Computed values

Pu2PaCs3Te6 (space group C2/m) was studied in r²SCAN+rVV10, where its g(E_F) equals 0.89 per eV per atom.